When a lithium-on-niobium substitution in A15 Nb3Si (Pm-3n, #223) (substituted fraction x = 1/24) is calculated with r2SCAN, the lattice constant a is 5.091 Å, the mean distance from the doped site to its 14 nearest neighbours is 2.981 Å and the change in volume per atom is -0.410 %.

We ran r2SCAN+rVV10 on Pt6Ni5P(010) (Immm, #71) (d_slab = 10.4 Å) and found that its work function is 5.3 eV.

When a silicon-on-aluminum substitution in AuAlS2 (Ibam, #72) (substituted fraction x = 1/8) is calculated with PET-OMat-S+D3(BJ) (machine-learned potential), the substitution energy is 1.8 eV.

We ran HSE12 on Y3AsS2(11-20) (P-3m1, #164) (d_slab = 7.9 Å) and found that its computed band gap is 0.0 eV.

When Sc6As5Se(010) (C2/m, #12) (d_slab = 17.2 Å) is calculated with HSE06, the density of states within about 0.2 eV of the Fermi level is 0.209 states/eV per atom.

We ran LDA on UFe4Sn2(100) (P42/mnm, #136) (d_slab = 10.6 Å) (remark: doubtful: it includes the strain energy of another functional's geometry) and found that its surface energy is 1.0 J/m².

We ran r2SCAN+SOC on Ge substituting for Si in La2InSi2 (P4/mbm) (1 in 12) (remark: doubtful: it includes the strain energy of another functional's geometry) and found that its substitution energy is -0.3 eV.

We ran WC on ScHfCu(100) (P4/nmm, #129) (d_slab = 7.8 Å) (remark: doubtful: it includes the strain energy of another functional's geometry) and found that its surface energy is 2.0 J/m².

We ran BEEF-vdW on Ca3CuN2O(110) (P4/mmm, #123) (d_slab = 7.4 Å) and found that its density of states within about 0.2 eV of the Fermi level is 0.629 states/eV per atom.

When Au6AgIn3 (P21/m) is calculated with r2SCAN+SOC (remark: doubtful: it includes the strain energy of another functional's geometry), the energy of formation is -0.2 eV per atom.

When a neutral iron vacancy defect in Fe2CoGa (P4/mmm, #123) (32-atom supercell, referenced to the pure elements) is calculated with PBEsol, the defect formation energy is 1.5 eV.

When the (100) surface of InGa3Al2N6 (C2) (14.4 Å film) is calculated with optPBE-vdW, the ionization potential is 5.9 eV.